Simulation summary

| Crystal | Space group | Functional | Result |
|---|---|---|---|
| LaMoO4 | No. 125 | r2SCAN+U | spontaneous polarisation 0.0 μC/cm² |
| BLa3O9W | No. 173 | r2SCAN | spontaneous polarisation 37.3 μC/cm²; switching barrier upper bound 19.3 meV/atom; polar well depth upper bound 19.3 meV/atom; ideal switching field upper bound 11.3 MV/cm; non-polar reference's energy above the crystal 19.3 meV/atom |
| BeS2Zn | No. 8 | r2SCAN | spontaneous polarisation 70.2 μC/cm²; switching barrier upper bound 226 meV/atom; polar well depth upper bound 129 meV/atom; ideal switching field upper bound 79.4 MV/cm; non-polar reference's energy above the crystal 129 meV/atom |
| SSeZn2 | No. 156 | r2SCAN | spontaneous polarisation 60.5 μC/cm²; switching barrier upper bound 192 meV/atom; polar well depth upper bound 192 meV/atom; ideal switching field upper bound 39.0 MV/cm; non-polar reference's energy above the crystal 192 meV/atom |
| SrCaSn2O6 | Pmc21 | r2SCAN | spontaneous polarisation 4.0 μC/cm²; switching barrier upper bound 15.6 meV/atom; polar well depth upper bound 15.6 meV/atom; ideal switching field upper bound 75.4 MV/cm; non-polar reference's energy above the crystal 15.6 meV/atom |
| nickel diarsenate | No. 1 | r2SCAN+U | spontaneous polarisation 6.7 μC/cm²; switching barrier upper bound 13.6 meV/atom; polar well depth upper bound 8.4 meV/atom; ideal switching field upper bound 87.0 MV/cm; non-polar reference's energy above the crystal 8.8 meV/atom |
| CrF5MgS | No. 2 | r2SCAN+U | spontaneous polarisation 0.0 μC/cm² |
| GeSe4Sr2 | No. 4 | r2SCAN+rVV10 | spontaneous polarisation 12.9 μC/cm²; switching barrier upper bound 5.7 meV/atom; polar well depth upper bound 5.7 meV/atom; ideal switching field upper bound 3.9 MV/cm; non-polar reference's energy above the crystal 5.7 meV/atom |
| Ga2S3 | P6122 | r2SCAN | spontaneous polarisation 0.0 μC/cm² |
| sodium yttrium orthosilicate | No. 62 | r2SCAN | spontaneous polarisation 0.0 μC/cm² |
| Al2S6Zn3 | No. 146 | r2SCAN | spontaneous polarisation 62.6 μC/cm²; switching barrier upper bound 118 meV/atom; polar well depth upper bound 118 meV/atom; ideal switching field upper bound 38.8 MV/cm; non-polar reference's energy above the crystal 118 meV/atom |
| BaO12Sn4Sr3 | No. 6 | r2SCAN | spontaneous polarisation 1.5 μC/cm²; switching barrier upper bound 8.5 meV/atom; polar well depth upper bound 8.5 meV/atom; ideal switching field upper bound 108 MV/cm; non-polar reference's energy above the crystal 8.5 meV/atom |
| Ba4Hf3O12Ti | No. 38 | r2SCAN | spontaneous polarisation 14.4 μC/cm²; switching barrier upper bound 8.3 meV/atom; polar well depth upper bound 8.3 meV/atom; ideal switching field upper bound 10.1 MV/cm; non-polar reference's energy above the crystal 8.3 meV/atom |